Simulation summary

formula	space group	system	method	remark	mean atomic volume [Å3/atom]
Cd4 Hg1 Mg1 Se4 Te2	No. 25	pressurized to 4.5 GPa	HSE06	-	28
Ca1 Co1 Ga4 Ni2	No. 166	-	SevenNet-0 (machine-learned potential)	-	16
Hf5 Pd1	No. 65	uniaxial strain ε = -0.5% along [100]	vdW-DF2	-	22
Ag1 Ca1 Pd1 Si2	No. 119	-	PET-OMat-S (machine-learned potential)	-	18
I6 In1 Pb1 Sc1	No. 149	-	SevenNet-l3i5 (machine-learned potential)	-	47
Al2 Mn2 Ni1 Ti2 V1	No. 115	-	PBEsol	doubtful	13
B5 Fe11 V6	No. 12	-	PBE	-	10
Br4 Rb2 S1	No. 139	-	r²SCAN	-	38